First-principles data

Task: estimate the r2SCAN with HSE06's shift result for a-Hf–Al–Mg–O–N (32.1 at.% Hf, 3.9 at.% Al, 3.1 at.% Mg, 36.5 at.% O and 24.4 at.% N) (remark: a learned potential made the glass).
Answer: theoretical Tauc gap 3.41 eV and refractive index at 633 nm 2.327

Task: estimate the r2SCAN with HSE06's shift result for a-GeAsSe (atomic ratio Ge:As:Se = 27:30:43) (remark: a learned potential made the glass; this method failed a lab check: Tauc gap, between like materials).
Answer: theoretical Tauc gap 1.16 eV

Q: What does r2SCAN with HSE06's shift give for a-GeTeSe (atomic ratio Ge:Te:Se = 32:40:28) (remark: a learned potential made the glass; this method failed a lab check: Tauc gap, between like materials)?
A: The theoretical Tauc gap is 0.809 eV.

Q: What does r2SCAN with HSE06's shift give for a-Ta–Ge–O (20.1 at.% Ta, 9.9 at.% Ge and 70 at.% O) (remark: a learned potential made the glass)?
A: The theoretical Tauc gap is 4.90 eV and the refractive index at 633 nm is 1.942.

Q: What does r2SCAN with HSE06's shift give for amorphous Al50Si45Zr5 oxynitride with 33% N (remark: a learned potential made the glass)?
A: The theoretical Tauc gap is 4.43 eV and the refractive index at 633 nm is 1.779.

Q: What does r2SCAN with HSE06's shift give for a-La–Hf–O (24.3 at.% La, 13.1 at.% Hf and 62.6 at.% O) (remark: a learned potential made the glass)?
A: The theoretical Tauc gap is 5.26 eV and the refractive index at 633 nm is 2.060.

Task: estimate the r2SCAN with HSE06's shift result for amorphous Hf72Al28 oxide (remark: a learned potential made the glass).
Answer: theoretical Tauc gap 5.61 eV and refractive index at 633 nm 2.010

Q: What does r2SCAN with HSE06's shift give for a-Y–Al–O (32.4 at.% Y, 7.6 at.% Al and 60 at.% O) (remark: a learned potential made the glass)?
A: The theoretical Tauc gap is 5.47 eV and the refractive index at 633 nm is 1.939.

Task: estimate the r2SCAN with HSE06's shift result for a-Si–Ca–O–N (27 at.% Si, 15.9 at.% Ca, 31.4 at.% O and 25.7 at.% N) (remark: a learned potential made the glass).
Answer: theoretical Tauc gap 5.24 eV and refractive index at 633 nm 1.814

Q: What does r2SCAN with HSE06's shift give for a-Hf–La–O (20.5 at.% Hf, 15.4 at.% La and 64.1 at.% O) (remark: a learned potential made the glass)?
A: The theoretical Tauc gap is 5.32 eV and the refractive index at 633 nm is 2.074.

Q: What does r2SCAN with HSE06's shift give for a-Si–B–O–N (29.8 at.% Si, 7.5 at.% B, 46.4 at.% O and 16.3 at.% N) (remark: a learned potential made the glass)?
A: The theoretical Tauc gap is 5.28 eV and the refractive index at 633 nm is 1.598.

Task: estimate the r2SCAN with HSE06's shift result for a-Hf–Ba–O–N (26.8 at.% Hf, 14.4 at.% Ba, 40.6 at.% O and 18.2 at.% N) (remark: a learned potential made the glass).
Answer: theoretical Tauc gap 3.57 eV and refractive index at 633 nm 2.145

Q: What does r2SCAN with HSE06's shift give for a-GaGeSe (atomic ratio Ga:Ge:Se = 14:29:57) (remark: a learned potential made the glass; this method failed a lab check: Tauc gap, between like materials)?
A: The theoretical Tauc gap is 1.39 eV.

Task: estimate the r2SCAN with HSE06's shift result for a-AgSiSbSe (atomic ratio Ag:Si:Sb:Se = 24:10:13:53) (remark: a learned potential made the glass; this method failed a lab check: Tauc gap, between like materials).
Answer: theoretical Tauc gap 1.40 eV

Task: estimate the r2SCAN with HSE06's shift result for a-Si–P–Al–O (20 at.% Si, 8.2 at.% P, 4.6 at.% Al and 67.3 at.% O) (remark: a learned potential made the glass).
Answer: theoretical Tauc gap 7.60 eV and refractive index at 633 nm 1.464

Q: What does r2SCAN with HSE06's shift give for a-La–Si–Hf–O–N (26.3 at.% La, 6.6 at.% Si, 5.8 at.% Hf, 55.8 at.% O and 5.5 at.% N) (remark: a learned potential made the glass)?
A: The theoretical Tauc gap is 4.28 eV and the refractive index at 633 nm is 2.039.

Q: What does r2SCAN with HSE06's shift give for a-Si–Al–Sr–O (18.8 at.% Si, 12.4 at.% Al, 6.4 at.% Sr and 62.5 at.% O) (remark: a learned potential made the glass)?
A: The theoretical Tauc gap is 6.34 eV and the refractive index at 633 nm is 1.566.

Q: What does r2SCAN with HSE06's shift give for a-Si–Al–O (19.8 at.% Si, 16.2 at.% Al and 64 at.% O) (remark: a learned potential made the glass)?
A: The theoretical Tauc gap is 6.38 eV and the refractive index at 633 nm is 1.546.

Task: estimate the r2SCAN with HSE06's shift result for amorphous Al67Mg33 oxide (remark: a learned potential made the glass).
Answer: theoretical Tauc gap 5.14 eV and refractive index at 633 nm 1.654

Q: What does r2SCAN with HSE06's shift give for a-Ga–Hf–O (18.2 at.% Ga, 18.2 at.% Hf and 63.6 at.% O) (remark: a learned potential made the glass)?
A: The theoretical Tauc gap is 4.77 eV and the refractive index at 633 nm is 1.972.

Q: What does r2SCAN with HSE06's shift give for a-Al–Hf–O–N (22.7 at.% Al, 18.6 at.% Hf, 34.1 at.% O and 24.7 at.% N) (remark: a learned potential made the glass)?
A: The theoretical Tauc gap is 3.79 eV and the refractive index at 633 nm is 2.152.

Task: estimate the r2SCAN with HSE06's shift result for a-Hf–Nb–La–O (24.1 at.% Hf, 5.6 at.% Nb, 3.3 at.% La and 67.1 at.% O) (remark: a learned potential made the glass).
Answer: theoretical Tauc gap 4.50 eV and refractive index at 633 nm 2.111

Task: estimate the r2SCAN with HSE06's shift result for a-Si–Al–Y–O (19.2 at.% Si, 12.7 at.% Al, 4.3 at.% Y and 63.8 at.% O) (remark: a learned potential made the glass).
Answer: theoretical Tauc gap 6.49 eV and refractive index at 633 nm 1.602

Task: estimate the r2SCAN with HSE06's shift result for a-Al–B–Si–O (28.9 at.% Al, 8.7 at.% B, 2 at.% Si and 60.4 at.% O) (remark: a learned potential made the glass).
Answer: theoretical Tauc gap 6.03 eV and refractive index at 633 nm 1.645